SiH3 adsorbed on Si-terminated tetragonal MoSi2(112) precovered with 4.0 PF3 per nm², 1.24 nm² cell; rev-vdW-DF2 (remark: the surface itself rearranges; the layer rearranges into a lower form than its reference; an adsorbed state may be short-lived; the layer has a lower arrangement that the search missed; the search may have missed a lower arrangement of the layer); shortest bond from adsorbate Si to surface Si: 2.37 Å; longest Si-H bond length within the adsorbate: 1.50 Å